Compound & observed & Theory & Remark & Valence offset (film less substrate) [eV] & Conduction offset (film less substrate) [eV] \\
\hline
I4₁/a CaWO₄ (001) on an I4₁/amd TiO₂ (112) substrate & - & r²SCAN+rVV10 with HSE06 band edges & - & -0.735 & 1.25 \\
R-3 ZnSnF₆ (11-20) on a P4mm BaTiO₃ (100) substrate & - & r²SCAN+rVV10 with HSE06 band edges & - & -3.45 & -0.409 \\
Cmc2₁ Si₂N₂O (110) on a P-3m1 Tm₂O₂S (01-11) substrate & - & r²SCAN+rVV10 with HSE06 band edges & 4f levels left out & -0.249 & 2.27 \\
C2/c LiTa₃O₈ (010) on a Pnma Ca₂Si (100) substrate, lattice match 3 & - & r²SCAN+rVV10 with HSE06 band edges & - & -4.39 & -0.165 \\
P4₂/nmc ZrO₂ (100) on a Fd-3m Si (100) substrate & the interface of Si with ZrO2: valence band offset 3.1 eV (in size, XPS and AES); the interface of Si with ZrO2 (amorphous): conduction band offset 1.7 eV (ZrO2's edge is the higher, film) & r²SCAN+rVV10 with HSE06 band edges & - & -3.96 & 0.615 \\
Pca21 PtGeSe(010) on F-43m InP(110), fit 2 & - & r²SCAN+rVV10 with HSE06 band edges & - & 0.639 & 0.154 \\
P-3m1 La2O2Se(01-11) on R-3 CaSnO3(01-12) & - & r²SCAN+rVV10 with HSE06 band edges & - & 1.91 & 0.367 \\
Fm-3m Cs₂GeF₆ (111) on a P6₃mc ZnO (10-10) substrate & - & r²SCAN+rVV10 with HSE06 band edges & - & -4.27 & 2.00 \\
R3m ZrCl₂ (0001) on an I-42d CuInSe₂ (101) substrate & - & r²SCAN+rVV10 with HSE06 band edges & - & 1.15 & 1.78 \\
P43212 ZnP2(001) on P21/c TaON(100) & - & r²SCAN+rVV10 with HSE06 band edges & - & 1.82 & 0.871 \\
Fm-3m ZrO₂ (111) on a 4H SiC (0001)A substrate & - & r²SCAN+rVV10 with HSE06 band edges & - & -1.13 & 0.722 \\
P6₃mc ZnO (10-10) on a P3₂21 SiO₂ (10-10) substrate & - & r²SCAN+rVV10 with HSE06 band edges & - & 1.45 & -3.89 \\
F-43m InSb(110) on C2/c SrGa4O7(001) & - & r²SCAN+rVV10 with HSE06 band edges & - & 2.81 & -1.47 \\
Pnma SrY₂O₄ (100) on a Fd-3m Si (111) substrate, lattice match 2 & - & r²SCAN+rVV10 with HSE06 band edges & - & -2.44 & 1.75 \\
P-3m1 ZrS2(0001) on F-43m DyNiSb(110) & - & r²SCAN+rVV10 with HSE06 band edges & 4f levels left out & -1.04 & 0.197 \\
P6₃mc ZnS (0001)A on a P-3m1 La₂O₃ (0001) substrate & - & r²SCAN+rVV10 with HSE06 band edges & - & 1.24 & -0.589 \\